- scandium trialuminide (Pm-3m), self-supporting film (orientation (111), thickness 1.18 nm), slab of 5 atomic layers, ordered N adlayer (3.5 atoms/nm²) on the top surface, 300 K, transport along [10-1]: RPBE on rescaled r2SCAN geometries (remark: not checked against measurements) ballistic conductance per unit width 4.57 G₀/nm, ballistic conductance normalised to cross-sectional area 0.297 ×10¹⁵ S/m², ratio of ballistic conductance per cross-sectional area to that of the bulk 0.528, conductivity normalised by its bulk value at the same constant τ 0.265, ballistic conductance relative to the clean film along the same crystal direction 0.867
- near-interface regular In–O bond, a-Al2O3 on a-InGaZnO4, 3.3 Å into the amorphous InGaZnO4 from interface 2, total charge 0, reaction: In-O + HF → In-F + H-O: r2SCAN+rVV10 (remark: one path at one site in one model; the start was held apart, and is no minimum; the start is hardly a minimum; more than one step, with one saddle converged; the path dips below its start; not checked against measurements) ΔE‡ (forward) 0.01 eV
- thermal ALD of PtSi on Si-terminated PtSi(011) (axes b < a < c) from Pt(MeCp)(CH3)3, then SiH3CH3, doses: 10 Pa for 2 s then 100 Pa for 10 s, with 5 s purges: a mean-field microkinetic model on r2SCAN+rVV10//rev-vdW-DF2 (worse than guessing on published processes) (remark: this model missed its lab check; growth from the precursor alone may be false; the model has no sink for the precursor's carbon, so any that stays limits growth; saturation is unsure, as dense layers rebuild the surface; no growth of PtSi, with solid SiC favoured; that may be false, as this functional puts deposition too far uphill; not yet steady) net Pt growth per cycle at 400 °C 0.00 atoms/nm², net Si growth per cycle at 400 °C 0.00 atoms/nm²
- the reaction iPr-dad* → CH3CH(CH3)NCHCNCH(CH3)CH3* + H* on Si-terminated CoSi2(111), iPr-dad: 1,4-diisopropyl-1,4-diazabutadiene: RPBE//rev-vdW-DF2 (remark: the barrier may be too low, as DFT didn't follow the whole path) activation energy from the adsorbed reactant 0.21 eV, Ea,app (from the gas-phase reactant) -0.05 eV